According to r2SCAN+rVV10, a gain peak (mostly the rock of CH3 bonded to N; the lower in wavenumber of 2 such) in the infrared difference spectrum (after less before, reacting groups only, field normal to the surface, 20 cm-1 line width) of the step SiMe3(NMe2) → SiMe3* + NMe2* on bare buckled-dimer Si(100)-p(2×2) surface (A_cell = 1.2 nm²) (remark: the product may have lower forms) has a harmonic frequency of 1150 cm^-1.

According to PBEsol at r2SCAN's lattice, a pair made of an interstitial N atom and P incorporated on the Si sublattice in 4H-carborundum (No. 186) (4H polytype, charge 0, Cs symmetry, local vibrational mode: the highest of 3, an asymmetric C-N-P stretch) has a harmonic vibrational frequency of 1360 cm^-1.

According to r2SCAN meta-GGA, a pair made of F incorporated on the O sublattice and C incorporated on the Si sublattice in alpha-quartz silicon(IV) oxide (No. 154) (charge 0, C1 symmetry, local vibrational mode: the 2nd highest of 4, mainly a stretch of Si-F, in a phonon gap) (remark: its lab check passed, but had no case like this) has a harmonic vibrational frequency of 942 cm^-1 and a harmonic wavenumber for ²⁸Si → ³⁰Si substitution at a site 1.58 Å from the F atom of the defect of 929 cm^-1.

At the ωB97X-D3(BJ) level, gaseous [(CuCl)2]⁻ (doublet, rearranged, anion of: copper monochloride dimer) shows a mode 1 harmonic frequency (6 modes sorted low to high) of 62 cm^-1, a mode 2 harmonic frequency (6 modes sorted low to high) of 100 cm^-1, a mode 3 harmonic frequency (6 modes sorted low to high) of 104 cm^-1, a mode 4 harmonic frequency (6 modes sorted low to high) of 202 cm^-1, a mode 5 harmonic frequency (6 modes sorted low to high) of 275 cm^-1 and a mode 6 harmonic frequency (6 modes sorted low to high) of 387 cm^-1.

At the r2SCAN+rVV10 level, the band of the N-H stretch of weakly hydrogen-bonded NH bonded to two Si (one mode per cell) at the reacting site before the step N-H* + Hf(NEtMe)4 → N-Hf(NEtMe)3* + HNEtMe on (0001) surface of β-Si3N4 bearing 6.0 NH2 and 6.0 NH per square nanometer (A_cell = 1.5 nm²) (remark: such values missed their lab check in r2SCAN+rVV10) shows a harmonic frequency of 3394 cm^-1 and a harmonic band position after H → D exchange of 2480 cm^-1.

At the ωB97X-D3(BJ) level, gaseous IO2 (name: iodine dioxide) shows a mode 1 harmonic frequency (3 modes sorted low to high) of 289 cm^-1, a mode 2 harmonic frequency (3 modes sorted low to high) of 869 cm^-1 and a mode 3 harmonic frequency (3 modes sorted low to high) of 889 cm^-1.

According to rev-vdW-DF2, the band of the O-H stretch of OH bonded to two Al (the lower in wavenumber of 2 such; one mode per cell) at the reacting site before the step O-H* + MoCl5 → O-MoCl4* + HCl on hydroxylated (0001) surface of α-Al2O3 at a bridging OH coverage of 15.3 nm⁻² (A_cell = 1.4 nm²) (remark: such values missed their lab check in r2SCAN+rVV10) has a harmonic frequency of 3672 cm^-1.

According to RPBE at r2SCAN's lattice, a pair made of an interstitial N atom and Si incorporated on the Hf sublattice in monoclinic hafnium(IV) oxide (No. 14) (charge -1, at a 4-fold site of O, C1 symmetry, local vibrational mode: the 2nd highest of 4) (remark: its lab check passed, but had no case like this) has a harmonic vibrational frequency of 876 cm^-1.